Computed values

compound  system  theory  remark  result
otherwise H-covered Si(001)-2×1, with its top three layers of Ge  reaction Cl* + H* → HCl(g) (recombinative desorption) at neighbouring atoms of two dimers in one row (Ge-Cl and Ge-H), lateral cell area of 2.36 nm²  transition-state theory on rev-vdW-DF2//r2SCAN+rVV10  r2SCAN+rVV10 missed its lab check on barriers; the saddle may be that of another motion  base-10 logarithm of the barrier-crossing rate constant in s⁻¹ at 400 °C 2.2; base-10 logarithm of the barrier-crossing rate constant in s⁻¹ at 600 °C 5.2; base-10 logarithm of the barrier-crossing rate constant in s⁻¹ at 800 °C 7.0; base-10 logarithm of the barrier-crossing rate constant in s⁻¹ at 1000 °C 8.3
clean Si(111)-2×2 with adatoms  reaction H2O(g) → OH* + H* (dissociative adsorption; OH goes to the Si adatom and H to the Si rest atom) at an adatom and the nearest rest atom (bare Si and bare Si), lateral cell size 1.54 nm²  transition-state theory on r2SCAN+rVV10  this method missed its lab check on barriers  log10(k/s⁻¹) from the adsorbed state at 800 °C 11.1